Computed values

[DFT-LDA] hexagonal Hf2TaNbN4 [No. 187]: density of states within about 0.4 eV of the Fermi energy = 0.347 states/eV per atom